Calculated properties

Task: estimate the rev-vdW-DF2 result for MgPbS2 (P-6m2).
Answer: volumetric mass density 4.120 g/cm^3, mean NN distance 2.547 Å, unit-cell parameter a 4.081 Å, lattice constant c 16.52 Å and mean bond length between the Mg site and its 3 nearest neighbours 2.371 Å

Q: What does PBE give for Ga$_5$AlSb$_6$ (Cm)?
A: The volumetric mass density is 5.091 g/cm^3, the mean NN distance is 2.688 Å, the unit-cell parameter a is 16.32 Å, the unit-cell edge length b is 4.387 Å, the lattice constant c is 10.48 Å and the interaxial angle β in the conventional cell is 105.9 °.

Task: estimate the r²SCAN result for W$_3$ZrSi$_5$ (Cm).
Answer: volumetric mass density 9.649 g/cm^3, mean NN distance 2.566 Å, unit-cell parameter a 9.005 Å, unit-cell edge length b 3.313 Å, lattice constant c 9.384 Å and interaxial angle β in the conventional cell 105.7 °

Q: What does r²SCAN give for In$_3$GaNAs$_3$ (Pmm2)?
A: The volumetric mass density is 5.825 g/cm^3, the mean NN distance is 2.430 Å, the unit-cell parameter a is 4.012 Å, the unit-cell edge length b is 4.082 Å, the lattice constant c is 11.37 Å and the mean bond length between the N site and its 4 nearest neighbours is 2.231 Å.

Task: estimate the rVV10 result for Pb$_2$LaNbO$_6$ (Pmm2).
Answer: volumetric mass density 6.939 g/cm^3, mean NN distance 2.109 Å, unit-cell parameter a 4.039 Å, unit-cell edge length b 8.049 Å, lattice constant c 5.464 Å and mean bond length between the La site and its 5 nearest neighbours 2.342 Å

Q: What does LDA give for La$_2$TiMnO$_6$ (Fm$\bar{3}$m)?
A: The volumetric mass density is 7.201 g/cm^3, the mean NN distance is 2.045 Å, the unit-cell parameter a is 7.604 Å and the mean bond length between the Mn site and its 6 nearest neighbours is 1.879 Å.

Task: estimate the PBEsol result for Au$_2$S (Pn$\bar{3}$m) (pressure: 1.5 GPa).
Answer: volumetric mass density 9.817 g/cm^3 and ΔV/V$_0$ -1.782 %
When Au2S (cubic, Pn-3m) at ambient pressure is measured, the density is 11 g/cm³ (298 K).

Q: What does PBE give for Mg$_2$Zn$_4$S$_5$Se (P3m1)?
A: The volumetric mass density is 3.500 g/cm^3, the mean NN distance is 2.395 Å, the unit-cell parameter a is 3.937 Å, the lattice constant c is 19.42 Å and the mean bond length between the Zn site and its 4 nearest neighbours is 2.394 Å.

Task: estimate the PBE result for LaNaOS (P4/nmm).
Answer: volumetric mass density 4.323 g/cm^3, mean NN distance 2.568 Å, unit-cell parameter a 4.125 Å, lattice constant c 9.479 Å and mean bond length between the Na site and its 8 nearest neighbours 2.832 Å

Task: estimate the PBE result for LaHfTaO$_6$ (P312).
Answer: volumetric mass density 7.542 g/cm^3, mean NN distance 2.069 Å, unit-cell parameter a 5.415 Å, lattice constant c 5.154 Å and mean bond length between the Hf site and its 6 nearest neighbours 2.085 Å

Q: What does PBEsol give for NbZrO$_4$ (P$\bar{4}$m2)?
A: The volumetric mass density is 6.447 g/cm^3, the mean NN distance is 2.056 Å, the unit-cell parameter a is 3.555 Å, the lattice constant c is 5.055 Å and the mean bond length between the Nb site and its 4 nearest neighbours is 2.040 Å.

Q: What does PBE give for MgRuAs$_2$ (R3m)?
A: The volumetric mass density is 4.807 g/cm^3, the mean NN distance is 2.420 Å, the unit-cell parameter a is 4.012 Å, the lattice constant c is 20.46 Å and the average As-site bond length (first coordination sphere) is 2.477 Å.

Task: estimate the PBEsol result for Cs$_2$Ga$_2$Br$_3$Cl$_3$ (Fmm2).
Answer: volumetric mass density 4.144 g/cm^3, mean NN distance 2.747 Å, unit-cell parameter a 10.38 Å, unit-cell edge length b 10.86 Å, lattice constant c 10.68 Å and mean bond length between the Ga site and its 6 nearest neighbours 2.661 Å

Q: What does PBEsol give for CoPt (Pm$\bar{3}$m)?
A: The volumetric mass density is 16.04 g/cm^3, the mean NN distance is 2.575 Å, the unit-cell parameter a is 2.974 Å and the mean bond length between the Pt site and its 8 nearest neighbours is 2.575 Å.
As measured, CoPt (P4/mmm) has a density of 15.5 g/cm³ (permanent magnet grade).

Q: What does LDA give for zincblende FeO (remark: not the ground state)?
A: The volumetric mass density is 5.373 g/cm^3, the mean NN distance is 1.932 Å, the unit-cell parameter a is 4.462 Å and the mean bond length between the O site and its 4 nearest neighbours is 1.932 Å.
As measured, FeO (cubic, Fm-3m) has a density of 5700 kg/m³, or 5.7 g/cm³ (298 K).

Task: estimate the PBE result for rock-salt TiN (Fm-3m) (-2% uniaxial strain along [001]).
Answer: volumetric mass density 5.429 g/cm^3, mean NN distance 2.081 Å, smallest first-neighbour distance of nitrogen 2.081 Å, maximum first-shell bond length around nitrogen 2.132 Å and average Poisson strain 0.401 %
In experiments on unstrained TiN (Fm-3m), the density is 5.39 g/cm³.

Task: estimate the PBE result for C$_2$GeSi$_5$ (Cm).
Answer: volumetric mass density 3.179 g/cm^3, mean NN distance 1.933 Å, unit-cell parameter a 7.129 Å, unit-cell edge length b 7.081 Å, lattice constant c 4.907 Å and interaxial angle β in the conventional cell 91.52 °

Q: What does PBE+D3(BJ) give for In$_3$B$_5$N$_8$ (P3m1)?
A: The volumetric mass density is 4.662 g/cm^3, the mean NN distance is 1.808 Å, the unit-cell parameter a is 2.652 Å, the lattice constant c is 29.86 Å and the average In-site bond length (first coordination sphere) is 2.283 Å.

Task: estimate the PBE result for La$_2$ScLuO$_6$ (P4/mmm).
Answer: volumetric mass density 6.885 g/cm^3, mean NN distance 2.225 Å, unit-cell parameter a 4.158 Å, lattice constant c 8.282 Å and mean bond length between the Lu site and its 6 nearest neighbours 2.094 Å

Q: What does PBE give for Ta$_4$NbCrC$_4$ (C2/m)?
A: The volumetric mass density is 12.20 g/cm^3, the mean NN distance is 2.155 Å, the unit-cell parameter a is 14.81 Å, the unit-cell edge length b is 3.143 Å, the lattice constant c is 5.405 Å and the interaxial angle β in the conventional cell is 97.18 °.

Q: What does PBEsol give for TlScSSe (R3m)?
A: The volumetric mass density is 6.346 g/cm^3, the mean NN distance is 2.758 Å, the unit-cell parameter a is 3.817 Å, the lattice constant c is 22.42 Å and the mean bond length between the Sc site and its 6 nearest neighbours is 2.642 Å.

Task: estimate the r²SCAN result for Mg$_3$SeTe$_2$ (C2/m).
Answer: volumetric mass density 4.639 g/cm^3, mean NN distance 2.847 Å, unit-cell parameter a 21.26 Å, unit-cell edge length b 4.095 Å, lattice constant c 7.098 Å and interaxial angle β in the conventional cell 109.4 °

Task: estimate the PBE result for ScGa$_2$AlN$_4$ (Pm).
Answer: volumetric mass density 4.558 g/cm^3, mean NN distance 1.948 Å, unit-cell parameter a 5.251 Å, unit-cell edge length b 3.268 Å, lattice constant c 5.677 Å and interaxial angle β in the conventional cell 90.39 °

Task: estimate the PBE result for Ca$_2$AlTaO$_6$ (P4/mmm).
Answer: volumetric mass density 5.371 g/cm^3, mean NN distance 2.054 Å, unit-cell parameter a 3.908 Å, lattice constant c 7.776 Å and mean bond length between the Ca site and its 12 nearest neighbours 2.773 Å

Task: estimate the PBEsol result for SrPI (I4mm).
Answer: volumetric mass density 4.116 g/cm^3, mean NN distance 2.752 Å, unit-cell parameter a 4.226 Å, lattice constant c 11.09 Å and average I-site bond length (first coordination sphere) 2.604 Å

Q: What does PBEsol give for C15 YIr$_2$ (biaxial ε$_∥$ = -0.5%, (001) plane)?
A: The volumetric mass density is 15.02 g/cm^3, the mean NN distance is 2.789 Å, the smallest first-neighbour distance of iridium is 2.636 Å, the maximum first-shell bond length around iridium is 2.650 Å and the lattice strain perpendicular to the (001) planes is 0.532 %.

Q: What does PBEsol give for SnSiO$_4$ (Pmn2$_1$)?
A: The volumetric mass density is 5.859 g/cm^3, the mean NN distance is 1.861 Å, the unit-cell parameter a is 2.963 Å, the unit-cell edge length b is 9.105 Å, the lattice constant c is 4.429 Å and the mean bond length between the Si site and its 6 nearest neighbours is 1.840 Å.

Q: What does PBE+D3(BJ) give for Ga$_4$TeSe$_2$S (P3m1) (remark: doubtful)?
A: The volumetric mass density is 4.935 g/cm^3.

Q: What does PBE give for W2SO9 (Cmmm)?
A: The volumetric mass density is 5.613 g/cm^3, the mean NN distance is 1.779 Å, the unit-cell parameter a is 7.288 Å, the unit-cell edge length b is 11.71 Å, the lattice constant c is 3.769 Å and the mean bond length between the S site and its 6 nearest neighbours is 1.707 Å.

Task: estimate the PBE result for Sr2ZrTiO6 (I4/m).
Answer: volumetric mass density 5.176 g/cm^3, mean NN distance 2.125 Å, unit-cell parameter a 5.683 Å, lattice constant c 8.152 Å and minimum Ti–neighbor distance d$_{min}$ 1.983 Å

Q: What does PBEsol give for PtCoNi6 (P4/mmm)?
A: The volumetric mass density is 11.40 g/cm^3, the mean NN distance is 2.454 Å, the unit-cell parameter a is 3.542 Å, the lattice constant c is 7.037 Å and the mean bond length between the Pt site and its 12 nearest neighbours is 2.540 Å.

Task: estimate the LDA result for TaNbBi$_2$ (Imm2).
Answer: volumetric mass density 13.08 g/cm^3, mean NN distance 2.834 Å, unit-cell parameter a 3.773 Å, unit-cell edge length b 3.793 Å, lattice constant c 12.28 Å and mean bond length between the Bi site and its 6 nearest neighbours 2.839 Å